| formula | system | method | remark | N<sub>α</sub> − N<sub>β</sub> at R = 0.8 Å |
|---|---|---|---|---|
| isolated system of one neutral technetium atom and one neutral tungsten atom | lowest unrestricted SCF solution located | scalar-relativistic LDA | unlike r2SCAN's | 1 |